Simulation summary

Q: What does HSE06 on r2SCAN geometries give for an In atom (bonded to 5 O at 2.09 to 2.16 Å) in reduced-density amorphous InGaZnO4 (ρ = 4.75 g cm⁻³) (quenched sample no. 5, free of defects) (remark: such values missed their lab check, which had only other elements; a learned potential made the glass)?
A: The C_Q (e²qQ/h) of ¹¹⁵In is 346 MHz.